At the level of a mean-field microkinetic model on r2SCAN+rVV10//rev-vdW-DF2 (worse than guessing on published processes), Ni thermal ALD on the Ni(111) surface with alternating Ni(dmap)2 and H2 pulses, Ni(dmap)2 first (doses: 10 Pa for 2 s then 100 Pa for 10 s, with 5 s purges, dmap: 1-dimethylamino-2-propoxide) (remark: this model missed its lab check; the model has no sink for the precursor's carbon, so any that stays limits growth; self-limited growth) shows a net number of Ni atoms deposited per unit area per cycle at 200 °C of 1.6 atoms/nm², a net number of Ni atoms deposited per unit area per cycle at 300 °C of 1.3 atoms/nm² and a net number of Ni atoms deposited per unit area per cycle at 400 °C of 2.1 atoms/nm². According to a mean-field microkinetic model on RPBE//rev-vdW-DF2 (worse than guessing on published processes), thermal ALD of NiSi on Ni/Si-terminated NiSi(010) (axes b < a < c) from Ni(CH2CHCH2)Cp, then SiHCl3, then H2 (doses: 10 Pa for 2 s then 100 Pa for 10 s then 100 Pa for 10 s, with 5 s purges) (remark: this model missed its lab check; growth from the precursor alone may be false; the precursor already loosens a ligand as it lands; the model has no sink for the precursor's carbon, so any that stays limits growth; some by-products' volatility is assumed; saturation is unsure, as dense layers rebuild the surface; no growth of NiSi, with solid C favoured; that may be false, as this functional puts deposition too far uphill; not yet steady) has a net number of Ni atoms deposited per unit area per cycle at 100 °C of 0.00 atoms/nm² and a net number of Si atoms deposited per unit area per cycle at 100 °C of 0.00 atoms/nm².